[r²SCAN+rVV10] hydroxylated m-ZrO2(-111) (2.3 terminal OH, 2.3 bridging OH and 2.3 H2O per nm²), reaction O-H* + Sn(NMe2)4 → O-Sn(NMe2)3* + HNMe2 (first ligand exchange), lateral cell area of 1.33 nm²: net charge of the reacting H atom from Bader analysis of the transition state = 0.57 e, net charge of the reacting Sn atom from Bader analysis of the transition state = 2.24 e, net charge of the reacting N atom from Bader analysis of the transition state = -1.18 e
[r²SCAN+rVV10] (0001) surface of β-Si3N4 covered with NH2 (6.0 nm⁻²) and NH (6.0 nm⁻²), reaction N-H* + TiF4 → N-TiF3* + HF (first ligand exchange), lateral cell size 1.50 nm² (remark: charges from the smooth valence density): atoms-in-molecules (Bader) charge on the reacting hydrogen in the activated complex = 0.71 e, atoms-in-molecules (Bader) charge on the reacting titanium in the activated complex = 2.31 e, atoms-in-molecules (Bader) charge on the reacting fluorine in the activated complex = -0.81 e